First-principles data

Compound & Space group & System & Functional & Remark & Result \\
\hline
pseudomorphic Ir film on Ag(110) & - & - & rev-vdW-DF2 & the same calculation in r2SCAN+rVV10 missed its lab check on wetting & energy per atom to add monolayer 1 from the unstrained bulk metal (negative if it wets) 2.34 eV; energy per atom to add monolayer 2 from the unstrained bulk metal -0.47 eV; change in surface energy from the first monolayer, against the bulk metal 3.15 J/m²; binding energy per atom of the first monolayer against free atoms (positive if bound) 5.37 eV; energy per atom to bury the first monolayer under the substrate's top layer -0.75 eV \\
[Al(H2PO2)(H2O)5]²⁺ in aqueous solution & - & octahedral, singlet, ligand bound by 1 O; ligand, in any protonation state: hypophosphite & ωB97M-V/SMD//B3LYP-D4 with no outer waters & - & Wiberg bond order from Al to the ligand's O 0.49; lowest Wiberg bond order from Al to water 0.35; highest Wiberg bond order from Al to water 0.39 \\
isolated Ag atom on substrate-free single-layer h-BN with a 21.8° misorientation tilt boundary of pentagons and heptagons having homonuclear N-N bonds & - & - & rev-vdW-DF2 on r2SCAN+rVV10 geometries & not checked against measurements & barrier to pass through the sheet from where it lands (from above) 4.85 eV; barrier to pass through the sheet from where it lands (from below) 4.82 eV \\
SiOCH model surface of methylated a-SiO2 (2.8 Si-CH3/nm², 1.4 OH/nm²) & - & reaction O-H* + TiBr4 → O-TiBr3* + HBr, 1.45 nm² cell & HSE06-D3(BJ)//r2SCAN+rVV10 & not checked against measurements; one patch of a glass that a learned potential made; the slab may have a lower form & reaction energy (from the separated reactants to the adsorbed products) -0.77 eV; reaction energy (from the separated reactants to the separated products) -0.38 eV; reaction energy (from the separated reactants to the separated products, with the surface annealed) -0.52 eV; desorption energy of the gaseous product 0.39 eV \\
wurtzite CdSe & P63mc & interstitial C, in the growth that favours it most, with chemical potentials relative to the elements of 0 eV for C & r2SCAN+rVV10 with HSE06 band edges & a lower state may be missing; not checked against measurements & formation energy with Fermi level in mid gap 5.08 eV \\
amorphous In-Zn oxide (In:Zn = 1:1) & - & O atom (bonded to 2 In and 2 Zn at 1.91 to 2.12 Å), defect-free, quenched sample 1 & HSE06 on r2SCAN geometries & such values missed their lab check; a learned potential made the glass & quadrupole coupling C_Q of ¹⁷O -1.62 MHz \\
gas-phase silyl group transfer between MoO2I2 and Si2H6 producing MoO2(SiH3)I and SiH3I & - & - & CCSD(T)//ωB97X-D3(BJ) & not checked against measurements; a species has a lower, rearranged form & reaction enthalpy at 298 K 41.5 kJ/mol \\
CoSi2 & - & A step (close-packed, with a square microfacet) on the (111) surface, fluorite structure, unreconstructed, terrace ending in a whole Si-Co-Si layer, one layer high, from the vicinal (112) surface with terraces 8.7 Å wide, lowest-energy edge termination in PBEsol at midway chemical potentials, whose least coordinated atom is Si with 5 neighbours, with 1 more Si atom per period than the crystal and its terraces would have & GGA-PBEsol & - & lowering of the step energy by relaxation (per period) 106 meV; number of missing neighbours per period (within 2.76 Å, beyond the terraces') 2.67; step period 3.76 Å; step height 3.07 Å \\
gaseous Mo(NtBu)(NMe2) & - & name: (tert-butylimido)(dimethylamido)molybdenum & PBE0-D3(BJ)//ωB97X-D3(BJ) & not checked against measurements; an electronic state is unsure & vertical ionization energy 6.89 eV \\
gas-phase dissociation GeCl2(OEt)⁻ → GeCl2 + OEt⁻ & - & - & ωB97M-V//ωB97X-D3(BJ) & not checked against measurements & dissociation energy at 0 K 3.60 eV \\
the gas-phase abstraction Ir(EtCp)(chd) + CH3 → Ir(cyclo[CH2CHCHCHCHCH])(EtCp) + CH4 & - & chd: 1,3-cyclohexadiene & transition-state theory with Eckart tunneling on PBE0-D3(BJ)//ωB97X-D3(BJ) & not checked against measurements & log10 of the rate constant in cm³ molecule⁻¹ s⁻¹ (100 °C, high-pressure limit) -15.9; log10 of the rate constant in cm³ molecule⁻¹ s⁻¹ (200 °C, high-pressure limit) -15.5; log10 of the rate constant in cm³ molecule⁻¹ s⁻¹ (300 °C, high-pressure limit) -15.1; log10 of the rate constant in cm³ molecule⁻¹ s⁻¹ (400 °C, high-pressure limit) -14.8 \\
the gas-phase reaction Sc(MeCp)3 → Sc(cyclo[C(CH2)CHCHCHCH])(MeCp) + cyclo[C(CH3)CHCH2CHCH] & - & - & ωB97M-V//PBE0-D3(BJ) & this method missed its lab check on main-group barriers; the saddle lies below the separated products; a bond opens before this saddle, over an unknown barrier & activation enthalpy at 298 K (one step) 191.8 kJ/mol \\